DFT results

Compound & Space group & System & Method & Remark & Result \\
\hline
Ag1 Cd1 In1 Se3 & Cm & electron trapped by its own lattice distortion & r2SCAN+rVV10 & no self-trapped carrier was found & polaron stabilization energy 0.00 eV \\
P3 Ru1 & P-1 & O at the P position (O_P), 2i Wyckoff site with reduced coordinates (0.18, 0.05, 0.94) & r2SCAN with HSE06 band edges & further charges may be stable & no. of unpaired electrons for defect charge +1 0.00; no. of unpaired electrons for defect charge 0 1 \\